Simulation summary

Si dangling bond (backed by one Ge, one O and one Si) near the interface of HfO2/SiO2 on Si0.75Ge0.25(001) strained to Si, 0.6 Å into the Si0.75Ge0.25 from interface 1, the upper (001) face of Si0.75Ge0.25 against SiO2, total charge 0, reaction: Si-H + HF → Si-F + H2 by r²SCAN+rVV10 (remark: one path at one site in one model; not checked against measurements) => initial state (IS) energy with the noninteracting neutral passivated defect and HF gas molecule as the reference 0.29 eV, transition-state energy relative to the isolated neutral passivated site and gas-phase HF 1.05 eV, final-state energy relative to the isolated neutral passivated site and gas-phase HF -1.31 eV, ΔE_rxn (separated reactants → separated products) -1.31 eV
clean Si(001)-(2×1) apart from the reaction site, reaction Si2H5* → SiH2* + SiH3* (decomposition of an adsorbed fragment; the group's SiH3 moves to a surface Si atom that is three or more bonds from its site, and its Si atom bonds to a surface Si atom that is bonded to its site) at neighbouring atoms of two dimers in one row (Si-Si2H5 and Si-H), lateral cell area of 2.36 nm² by r²SCAN+rVV10 (remark: a bare dimer is flat rather than buckled in some state; an unconfirmed saddle) => E_ZPE(TS) − E_ZPE(initial state) -0.06 eV
gas-phase dissociation nPrCOOH → nPr + HOCO, parent molecule: butyric acid by PBE0-D3(BJ)//ωB97X-D3(BJ) (remark: not checked against measurements) => dissociation energy at 0 K 3.91 eV
amorphous 4:1:1 indium-gallium-zinc oxide, O atom (bonded to 2 In, 1 Ga and 1 Zn at 2.05 to 2.17 Å), pristine, quenched model 1 by HSE06 on r²SCAN geometries (remark: such values missed their lab check; a learned potential made the glass) => ¹⁷O C_Q -2.30 MHz
the reaction cyclo[C(C)CHCHCHCH]* + O* → cyclo[C(C)CCHCHCH]* + OH* on Ru(0001) by optB88-vdW//rev-vdW-DF2 (remark: not checked against measurements) => reaction energy for separately adsorbed reactants and products 1.03 eV
Ir(111), with a quarter layer of O in fcc hollows (2×2), C atom (bonded to 3 H and N; C-N 1.45 Å; one of 4 alike) of intact adsorbed HfCp(NMe2)3, coverage 0.98 per nm² by RPBE ΔSCF on r²SCAN+rVV10 geometries (remark: not checked against measurements; the hole is probably overscreened in this small cell; a charge-transfer final state, so the main line may lie higher) => C 1s binding energy shift with respect to C bound to 3 H and one N in gaseous CpHf(NMe2)3 after addition of the adsorbate-free surface's work function 0.36 eV
gaseous IrS2, name: iridium disulfide by binary-encounter-Bethe (BEB) theory on Hartree-Fock orbitals with an ωB97M-V threshold (remark: not checked against measurements; Hartree-Fock's electronic state may differ from DFT's; spin-contaminated) => electron-impact total ionization cross section (TICS) at 10 eV 0.0903 Å², electron-impact total ionization cross section (TICS) at 12 eV 0.784 Å², electron-impact total ionization cross section (TICS) at 15 eV 2.46 Å², electron-impact total ionization cross section (TICS) at 20 eV 5.38 Å², electron-impact total ionization cross section (TICS) at 30 eV 8.96 Å², electron-impact total ionization cross section (TICS) at 50 eV 11.6 Å²
bare CoSi2(111), ending in a Si-Co-Si trilayer, C atom (in CO; bonded to O, and to Co of the surface) of reacted Mo(CO)6 (split into C5MoO5 (on Co and Si) and CO (on Co)), coverage 0.91 per nm² by r²SCAN on r²SCAN+rVV10 geometries (remark: other products may be lower) => atoms-in-molecules (AIM) charge on C in the ground state 0.84 e, atoms-in-molecules (AIM) charge on C with the core vacancy present and its charge counted 0.13 e, Bader electrons gained by the adsorbate upon core-hole creation (overestimates the charge transfer) 1.10
dissociative attachment process e + SiCl3(SH) → Cl⁻ + SiCl2(SH) in the gas phase by r²SCAN-D4//ωB97X-D3(BJ) (remark: not checked against measurements) => thermodynamic threshold (T = 0 K) 0.92 eV
amorphous In-Ga-Zn oxide (In:Ga:Zn = 1:2:1), O atom (bonded to 2 Ga and 1 Zn; 3.64 Å from the defect) at interstitial H (charge +1; as a hydroxyl; nearest metals Ga at 2.4 Å, Ga at 2.4 Å, Zn at 2.4 Å, Ga at 2.7 Å and Zn at 2.8 Å) by r2SCAN (remark: such values missed their lab check; a learned potential made the glass) => ¹⁷O C_Q 6.03 MHz, electric field gradient asymmetry parameter 0.45
amorphous form of InGaZnO4, O atom (neighbours Ga at 1.93 Å (which has 6 O), Zn at 1.94 Å (5 O), In at 2.07 Å (5 O)), quenched structure 5, no defects, broadening of 1 eV, energy axis shifted so the ZnO peak matches experiment by LAK with a full core hole on r²SCAN geometries (remark: such values missed their lab check; a learned potential made the glass) => O K-edge onset energy (σ = 0.25 Mb) 531.53 eV, O K-edge XAS intensity-weighted average energy (IWAE, 528–548 eV) 538.66 eV, energy of the 1st of 3 peaks in the oxygen K-edge X-ray absorption spectrum 534.4 eV, position of the 2nd of 3 oxygen K-edge absorption peaks 540.6 eV, E_peak (O K-edge absorption, peak 3 of 3) 546.3 eV
gas-phase reaction [BCl2(NEtMe)]2 → 2 BCl2(NEtMe) by CCSD(T)//PBE0-D3(BJ) (remark: not checked against measurements) => ΔH_298K of dissociation 67.6 kJ/mol
gas-phase ion-pair formation e⁻ + TiF2(NMe2)2 → TiF2(NMe2)⁺ + NMe2⁻ + e⁻ by r²SCAN-D4//ωB97X-D3(BJ) (remark: not checked against measurements) => thermodynamic threshold (T = 0 K) 10.05 eV
third transition state in the aqueous cleavage of the Al-O bond of [Al(OH)3-OSi(OH)3]⁻ (a cluster model of a silicate of Al) by H3PO4, 3 further explicit waters, etchant at 1 mol/L, a path on which the metal first binds the new group; at this point: Al-O breaks by B3LYP-D4/C-PCM => r(Al–O_leaving) 2.655 Å, magnitude of the imaginary frequency ν‡ 69 1/cm
interstitial H in amorphous In-Zn oxide (In:Zn = 1:2), charge -1, with H bonded to Zn at 1.87 Å, In at 1.92 Å, Zn at 1.93 Å, and 2.52 Å from the nearest O by r2SCAN (remark: a learned potential made the glass; this method's wavenumbers just missed their lab check) => harmonic ν_max of H 1293 1/cm, H Bader charge -0.47 e
breaking of the Y-O bond in a cluster model of Y2O3, YCl2(H2O)-OY(OH)2(H2O), by aqueous H2O2 along a pathway that preserves the latter's O-O bond, 3 added explicit waters, c(etchant) = 1 mol/L, via initial addition of the new group to the metal by ωB97M-V/SMD//B3LYP-D4 (remark: this method missed its lab check; includes the metal's uptake of water; the metal may hold too few waters; forms with a further bridge, which can be much lower, were left out) => Gibbs free energy of association of the separated reactants into the reactant complex at 25 °C -85.2 kJ/mol, Gibbs free energy change at 25 °C from the separated reactants to transition state 1 (Y-O bond-forming step) -51.9 kJ/mol, ΔG for forming the first intermediate, with the bond unbroken and a new non-water ligand on the metal, from the separate reactants at 25 °C -82.4 kJ/mol, Gibbs free energy of the second intermediate (bond intact, new non-water ligand on the metal) relative to the separated reactants at 25 °C -96.8 kJ/mol, G_rel of the 3rd TS (2 H transfers, T = 25 °C, separated reactants as reference) -60.5 kJ/mol, G(INT3) − G(separated reactants) at 25 °C with the bond intact and a new non-water group bound to the metal -64.1 kJ/mol
the aqueous cleavage of the Si-N bond of SiF3-NHSiH3 (a cluster model of silicon nitride) by F⁻, 1 further explicit water, etchant at 1 mol/L, associative path by LC-ωPBE-D3(BJ)/SMD//B3LYP-D4 (remark: this method missed its lab check; with so few waters the separated reactants lie too high, so the etchant seems too reactive) => Gibbs free energy of association of the separated reactants into the reactant complex at 25 °C 4.8 kJ/mol, Gibbs free energy change at 25 °C from the separated reactants to transition state 1 (Si-F bond-forming step) 12.2 kJ/mol, ΔG of the first intermediate (adduct) vs. separated reactants at 25 °C -69.3 kJ/mol, ΔG(TS2, Si–O formation + H transfer) vs. separated reactants at 25 °C -2.1 kJ/mol, G_rel of intermediate 2 (adduct, 25 °C, reference: reactants at infinite separation) -81.8 kJ/mol, ΔG(separated reactants → Si-N cleavage TS3) at 25 °C -61.6 kJ/mol
anatase-type TiO2 doped with 2 Ti-site V and 2 O-site N per 8 formula units, energetically most favorable arrangement found, stress-free cell (P21), referred to ideal anatase axes with a ≤ b, mechanically clamped single-domain response at 0 K by PBEsol (remark: the same calculation in r2SCAN+rVV10 missed its lab check; the cell is polar, so this may be a frozen ferroelectric's response) => min. principal dielectric constant (static) 27.7, intermediate principal static relative permittivity 48.6, largest eigenvalue of the static dielectric tensor 54.4
gas-phase electron–TiHF2 collision process yielding the TiF2⁺ fragment ion, a neutral H atom and 2 free electrons by ωB97M-V//ωB97X-D3(BJ) (remark: not checked against measurements) => thermodynamic threshold (T = 0 K) 10.64 eV
atomic Cl on clean non-crystalline HfO2, adsorbate density 0.84 nm^-2 by r²SCAN+rVV10 (remark: one small patch, and a learned potential made the glass) => Q_Bader(adsorbate), net -0.46 e, adsorption-induced vacuum level shift 0.13 eV, adsorbate magnetic moment, Hirshfeld spin analysis, magnitude 0.33 μ_B
tetragonal P42/nmc Hf0.5Zr0.5O2 with Gd substituting 6.25% of the cation sites and charge-compensating vacancies on 1.56% of the O sites, in-plane lattice fixed to the polar phase's (111) plane at +1% biaxial strain, most stable orientation of this phase, one Hf15Zr15Gd2O63 special quasirandom structure by r²SCAN+rVV10 (remark: this method missed its lab check; the tetragonal cell is distorted, and is tetragonal only on average) => tr(ε^S)/3 (static, relative) 37.9, static κ normal to the film at fixed strain, fourfold axis about 55° off the film normal 33.9, lowest principal static κ at fixed strain 20.1, intermediate principal static dielectric constant (strain-clamped) 42.0, maximum principal static dielectric constant, strain-clamped 51.7
MeOH adsorbed on hydroxylated wurtzite ZnO(10-10), with 3.0 terminal OH, 3.0 bridging OH and 3.0 H2O per nm², 0.75 intact molecules per nm² by r²SCAN+rVV10 => shortest H-bond length, O-H···O, measured from the adsorbate's H to the acceptor O 1.58 Å, largest change in O-H bond length on adsorption 0.050 Å, largest change in C-O bond length on adsorption 0.007 Å, largest change in C-H bond length on adsorption -0.003 Å
AlN [P63mc], ordered alloy formed by replacing 1 out of every 8 N atoms with P, wurtzite phase, neutral Al8N7P cell with P3m1 symmetry, under uniaxial tensile stress in the [0001] direction by r2SCAN => shortest Al–N bond length at peak stress among bonds present in the unstrained crystal 1.9 Å, maximum Al–N bond length at peak stress (bonds as defined in the unstrained crystal) 2.36 Å, shortest Al–P bond length at peak stress among bonds present in the unstrained crystal 2.22 Å, maximum Al–P bond length at peak stress (bonds as defined in the unstrained crystal) 2.36 Å
gaseous HfH(NMe2)3, name: tris(dimethylamido)hydridohafnium by PBE0-D3(BJ)//ωB97X-D3(BJ) (remark: not checked against measurements; more diffuse functions might bind the anion more; the ion is at best metastable) => AEA -0.59 eV, vertical detachment energy of the anion 0.22 eV